Calculated properties

Within DFT (PBEsol), FeS2I (space group No. 12) ((001)-plane biaxial strain: +1.5%) is found to have a net magnetic moment of 0.0 μB per atom.

Within EAM (force field), Ti2Cu (space group Fd-3m) is found to have a volume of 16 Å³ per atom.

K2TeI6 (space group No. 87) was studied in r2SCAN meta-GGA, where its mean electron effective mass equals 0.57 electron masses.

Within N12-SX, Ga3AlAg4Te8 (space group No. 5) is found to have a computed band gap of 1.3 eV.

ReCsCl6 (space group No. 166) (at 3 GPa) was studied in TASK, where its computed band gap equals 0.0 eV.

Ti5S4Se6 (space group No. 12) (ordered C2/m structure with 23% unlike-atom pairs) was studied in vdW-DF-C09, where its density of states within about 0.4 eV of the Fermi level equals 0.331 states/eV per atom.

Within r2SCAN meta-GGA, FeScSrBaO6 (space group No. 216) (with the lattice vectors of BaSrScTiO6) is found to have a shear modulus (Hill average) of 73.38 GPa, a Young's modulus (Hill average) of 181.9 GPa, an elastic constant C11 of 207.3 GPa, an elastic constant C12 of 70.85 GPa, an elastic constant C44 of 77.02 GPa and a largest spin moment on one atom of 2.530 μB.

Experiment gives unstrained CdTe (phase not stated) a density of 5.87 g/cm³ (4 K). NaCl-type CdTe (+0.8% uniaxial deformation along [001]) was studied in r2SCAN meta-GGA, where its density equals 7.051 g/cm³, its mean distance to the nearest neighbour equals 3.036 Å, its shortest distance from Te to its first shell of neighbours equals 3.036 Å, its longest distance from Te to its first shell of neighbours equals 3.067 Å and its mean transverse strain equals -0.207 %.

Sn4CuAuNi2 (space group No. 149) was studied in r2SCAN+rVV10, where its volume equals 18 Å³ per atom.

Experimentally, unstrained MgCaC2O6 (dolomite, R-3) has a static permittivity of 6.8. Within DFT (PBEsol), dolomite MgCaC2O6 (+0.8% uniaxial deformation along [11-20]) is found to have a static dielectric constant of 8.

Within vdW-DF2, Nb4W5 (space group I4/mmm) (+1.2% uniaxial strain along [110]) is found to have a density of states within about 0.2 eV of the Fermi level of 0.576 states/eV per atom.

Zr3S4Te2 (space group No. 156) (at 3 GPa) was studied in rev-vdW-DF2, where its density of states within about 0.2 eV of the Fermi level equals 0.282 states/eV per atom.

Mg3Be2Se2Te3 (space group No. 160) was studied in r2SCAN meta-GGA, where its density equals 3.975 g/cm³, its mean distance to the nearest neighbour equals 2.511 Å, its lattice constant a equals 4.175 Å, its lattice constant c equals 52.44 Å and its mean distance from the Mg site to its 4 nearest neighbours equals 2.650 Å.

Within HSE06 hybrid DFT, CdCuAgSiTe4 (space group No. 82) is found to have a formation energy of -0.3 eV per atom.

Within rVV10, C6H2Al2Cl2O4 (space group No. 2) is found to have a volume of 13 Å³ per atom.

Within HSE06 hybrid DFT, PbAl2MnO6 (space group No. 146) (remark: not the ground state) is found to have a shear modulus (Hill average) of 84.77 GPa, a Young's modulus (Hill average) of 219.4 GPa, an elastic constant C11 of 349.3 GPa, an elastic constant C12 of 131.7 GPa, an elastic constant C13 of 88.68 GPa and an elastic constant C33 of 293.6 GPa.

Within r2SCAN meta-GGA, La2Mg2Sb2As (space group No. 139) is found to have a density of states within about 0.2 eV of the Fermi level of 0.372 states/eV per atom, a shear modulus (Hill average) of 33.59 GPa, a Young's modulus (Hill average) of 83.36 GPa, an elastic constant C11 of 117.0 GPa, an elastic constant C12 of 30.94 GPa and an elastic constant C13 of 19.74 GPa.

Au2Ni (space group No. 139) was studied in TM, where its density of states within about 0.4 eV of the Fermi level equals 1.151 states/eV per atom.

Within HISS, FeCaSrBaS6 (space group No. 131) is found to have a largest spin moment on one atom of 3.083 μB.

Al2GaScO6 (space group No. 164) was studied in MACE-MPA-0 (machine-learned potential), where its volume equals 10 Å³ per atom.

Al2Ir3Mn (space group No. 164) was studied in HSE06 hybrid DFT, where its net magnetic moment equals 0.7 μB per atom.

Within PBEsol+DMFT, RhSbTe (space group No. 31) is found to have a largest lasting moment of a d shell in the paramagnet of 0.000 μB, a largest instantaneous moment of a d shell of 1.137 μB and a mass enhancement of the quasiparticles of 1.040.

Cu6Ir (space group No. 69) was studied in MACE-MPA-0 (machine-learned potential), where its volume equals 13 Å³ per atom.

Within DFT (PBEsol), Ni7Mo (space group No. 225) (remark: doubtful) is found to have a largest spin moment on one atom of 0.560 μB.